Crystal; System; Method; Remark; Result
reaction NH3* → NH2* + H* on Ru(0001) precovered with 2.9 tmm per nm²; 1.02 nm² cell, tmm: trimethylenemethane; rev-vdW-DF2; -; "d(N–H) at the transition state for the bond being cleaved 1.56 angstrom; TS imaginary mode frequency with a frozen slab (absolute value) 1066 1/cm; net atomic Bader charges summed over the adsorbate in the transition state -0.29 e; ΔZPE‡ (forward) -0.26 eV"
the reaction Hf(N(CH3)2)(NH)* → Hf(N(CH3)2)N* + H* on Hf/N-terminated HfN(100); -; rev-vdW-DF2; "the program warned about an electronic state; the barrier may be too low, as DFT didn't follow the whole path"; "d(N–H) at the transition state for the bond being cleaved 1.50 angstrom; TS imaginary mode frequency with a frozen slab (absolute value) 1268 1/cm; net atomic Bader charges summed over the adsorbate in the transition state -0.80 e; ΔZPE‡ (forward) -0.13 eV"
*NH2 → *NH + *H on t-MoSi2(112) (tetragonal phase, Si-terminated); -; rev-vdW-DF2; -; "d(N–H) at the transition state for the bond being cleaved 1.56 angstrom; TS imaginary mode frequency with a frozen slab (absolute value) 1152 1/cm; net atomic Bader charges summed over the adsorbate in the transition state -1.23 e; ΔZPE‡ (forward) -0.17 eV"
N₂H₄* dissociation to NH₂NH* + H* on Br/Mo(110) with 6.2 Br atoms/nm²; 1.12 nm² cell; rev-vdW-DF2; -; "d(N–H) at the transition state for the bond being cleaved 1.43 angstrom; TS imaginary mode frequency with a frozen slab (absolute value) 1338 1/cm; net atomic Bader charges summed over the adsorbate in the transition state -0.35 e; ΔZPE‡ (forward) -0.22 eV"
NH2* + O* → NH* + OH* on Si-terminated tetragonal WSi2(112); -; rev-vdW-DF2; -; "d(N–H) at the transition state for the bond being cleaved 1.24 angstrom; TS H···O distance (bond formation) 1.36 angstrom; TS imaginary mode frequency with a frozen slab (absolute value) 1129 1/cm; net atomic Bader charges summed over the adsorbate in the transition state -2.04 e; ΔZPE‡ (forward) -0.09 eV"
surface reaction Ti(NH2)Cl2(ads) → Ti(HCl)(NH)Cl(ads) on TiN(100) with N/Ti termination; -; rev-vdW-DF2; -; "d(N–H) at the transition state for the bond being cleaved 3.19 angstrom; TS Cl···H distance (bond formation) 1.30 angstrom; TS imaginary mode frequency with a frozen slab (absolute value) 211 1/cm; net atomic Bader charges summed over the adsorbate in the transition state -0.27 e; ΔZPE‡ (forward) -0.16 eV"
the reaction Mo(NH2)F2* → Mo(NH)F2* + H* on Mo/N-terminated β-Mo2N(001); -; rev-vdW-DF2; -; "d(N–H) at the transition state for the bond being cleaved 1.40 angstrom; TS imaginary mode frequency with a frozen slab (absolute value) 1288 1/cm; net atomic Bader charges summed over the adsorbate in the transition state -0.81 e; ΔZPE‡ (forward) -0.19 eV"
the reaction HN(CH3)2* → N(CH3)2* + H* on Rh(111); -; rev-vdW-DF2; -; "d(N–H) at the transition state for the bond being cleaved 1.65 angstrom; TS imaginary mode frequency with a frozen slab (absolute value) 992 1/cm; net atomic Bader charges summed over the adsorbate in the transition state -0.10 e; ΔZPE‡ (forward) -0.30 eV"
*N2H4 → *NH2NH + *H over Ni(111); -; rev-vdW-DF2; -; "d(N–H) at the transition state for the bond being cleaved 1.57 angstrom; TS imaginary mode frequency with a frozen slab (absolute value) 1035 1/cm; net atomic Bader charges summed over the adsorbate in the transition state -0.19 e; ΔZPE‡ (forward) -0.26 eV"
transformation of surface-bound Ta(NH3)Br into surface-bound Ta(HBr)(NH2) on the nitrogen-terminated (10-11) face of epsilon-TaN; -; rev-vdW-DF2; -; "d(N–H) at the transition state for the bond being cleaved 2.15 angstrom; TS Br···H distance (bond formation) 1.49 angstrom; TS imaginary mode frequency with a frozen slab (absolute value) 381 1/cm; net atomic Bader charges summed over the adsorbate in the transition state 0.79 e; ΔZPE‡ (forward) -0.22 eV"
NH3* + O* → NH2* + OH* on IrAl(110) (Al/Ir termination); -; rev-vdW-DF2; the saddle has no imaginary mode on a rigid slab; "d(N–H) at the transition state for the bond being cleaved 1.71 angstrom; TS H···O distance (bond formation) 1.02 angstrom; net atomic Bader charges summed over the adsorbate in the transition state -1.39 e; ΔZPE‡ (forward) -0.08 eV"
elementary step NH3(ads) + Br(ads) → NH2(ads) + HBr(ads) on the Al-terminated (110) surface of Al3Ta; -; rev-vdW-DF2; -; "d(N–H) at the transition state for the bond being cleaved 1.74 angstrom; TS H···Br distance (bond formation) 1.54 angstrom; TS imaginary mode frequency with a frozen slab (absolute value) 291 1/cm; net atomic Bader charges summed over the adsorbate in the transition state -0.88 e; ΔZPE‡ (forward) -0.16 eV"